compound; space group; system; functional; remark; result; measured
Li3BaGaTe4; P-43m, cubic; neutral Te monovacancy, supercell of 36 atoms; revPBE+D3(BJ); -; "calculated widest gap in the density of states around EF 0.765 eV; calculated gap between the highest occupied and lowest unoccupied levels 0.765 eV"; -
RuGe; Pm-3m, cubic; (110) facet, t_film = 8.5 Å; DFT-PBEsol; -; specific surface energy 1.6 J m-2; -
magnesium cobalt sulfide (MgCo2S4); Fd-3m, cubic; -; DFT (LDA); -; atomic volume 16 Å³/atom; -
ordered In0.4Ga0.2Al0.4Sb; R3m, rhombohedral; (11-20) facet, t_film = 4.5 Å; DFT-PBE; -; "average distance from each atom to its closest neighbor 2.704 Å; slab thickness between the outermost nuclei 3.165 Å; shortest interatomic distance 2.642 Å"; -
Nb2WCo9; R3m; -; PET-OMat-S (machine-learned potential); -; atomic volume 12 Å³/atom; -
InGa7Se8; P3m1; neutral Li interstitial, 48-atom cell; PBE+D3(BJ); -; max. displacement of host atoms 0.196 Å; -
WSnS4; Pmma, orthorhombic; -; DFT (LDA); doubtful: it relaxed to a cell whose proportions differ from the given one's by over 8%; atomic volume 19 Å³/atom; -
B3 aluminum antimonide; -; -; DFT-PBE; -; harmonic mean of the directional hole effective masses 0.180 m_0; hole mass = 0.4 m_e (mean value)
SnPS3; -; Pb on the Sn site in a sheet, on 1 of 6 sublattice sites; HSE06@PBE; -; "calculated widest gap in the density of states around EF 2.377 eV; calculated gap between the highest occupied and lowest unoccupied levels 2.377 eV"; -
GeBi2Sb2Te7; P3m1, trigonal; neutral Bi monovacancy (site 1 of 2), supercell of 48 atoms; rVV10; -; "average outward relaxation of the first-neighbor shell around the defect -0.109 Å; max. displacement of host atoms 0.378 Å"; -
ordered Hf0.5Zr0.5O2; P2_1, monoclinic; (001) facet, t_film = 5.2 Å; DFT-PBEsol; -; "average distance from each atom to its closest neighbor 1.976 Å; slab thickness between the outermost nuclei 4.541 Å; shortest interatomic distance 1.917 Å"; -
ordered In0.75Ga0.25Te; P-1, triclinic; (010) facet, t_film = 20.9 Å; DFT-PBEsol; -; "average distance from each atom to its closest neighbor 2.961 Å; slab thickness between the outermost nuclei 20.90 Å; shortest interatomic distance 2.875 Å"; -
CsCl-type cobalt aluminide; -; (110) facet, t_film = 10.1 Å; DFT-PBE; -; specific surface energy 2.1 J m-2; -
ordered Al0.5In0.5GaS3; R3, rhombohedral; neutral S monovacancy (site 2 of 2), vs. pure elements, 30 atoms/cell; DFT-PBE; doubtful: it includes the strain energy of another functional's geometry; energy of formation 1.8 eV; -
PbSi2Ge3; P1, triclinic; -; DFT-PBEsol; -; atomic volume 24 Å³/atom; -
ScCu2InO4; P-3m1, trigonal; Mg on the Cu site, 25% Mg doping; DFT-r2SCAN; -; calculated gap between the highest occupied and lowest unoccupied levels 0.000 eV; -
wurtzite magnesia; -; (10-10) facet, t_film = 14.3 Å; DFT-PBEsol; -; "average distance from each atom to its closest neighbor 1.943 Å; slab thickness between the outermost nuclei 12.25 Å; shortest interatomic distance 1.886 Å"; -
InGaAl2O6; R3; neutral Ga vacancy, 40-atom cell, from the pure elements; SCAN; doubtful: it includes the strain energy of another functional's geometry; energy of formation 8.8 eV; -
Ca3Hg3AsP2; P-62m, hexagonal; -; revPBE; -; near-Fermi-level density of states (DOS, window half-width ≈ 0.4 eV) 0.389 states/eV per atom; -
tantalum metal (Ta); Im-3m, cubic; (001) facet, t_film = 6.6 Å; EAM (force field); -; specific surface energy 2.0 J m-2; Ta (Im-3m): mean surface energy = 2.5 J/m² (solid at melting point)
ordered Li2S0.5Se0.5; R-3m, rhombohedral; As on the S site, 14.3% As doping; DFT-PBE; -; "net spin magnetic moment per cell 1 μ_B; highest spin magnetic moment among all atomic sites 0.239 μ_B"; -
TaW; Pm-3m, cubic; (110) facet, t_film = 6.9 Å; DFT (LDA); -; work function Φ 5.0 eV; -
ordered Ge0.75Si0.25; P6_3mc, hexagonal; Ga on the Ge site (next to 4 Ge), on 1 of 24 sublattice sites; GFN1-xTB (tight binding); -; calculated gap between the highest occupied and lowest unoccupied levels 0.000 eV; -
ordered Cd0.25Mg0.75S0.5Se0.5; Cmm2, orthorhombic; -; DFT-PBEsol; -; formation energy per atom -1.1 eV/atom; -